Calculated properties

1. triclinic CsSnSeS2 (P-1, #2): r2SCAN+rVV10 DOS effective mass m_d* of the conduction band 0.93 m₀, conduction band effective density of states N_c at 300 K 2.2e+19 per cm³, energy distance from the lowest conduction band to the next 0.56 eV, hole effective mass 2.6 m₀, hole DOS effective mass 3.0 m₀, effective density of states at the valence band edge at 300 K 1.3e+20 per cm³
2. monoclinic SrCuInP2 (C2/m, #12): r²SCAN band center ε_3p − E_VBM of occupied P states -3.04 eV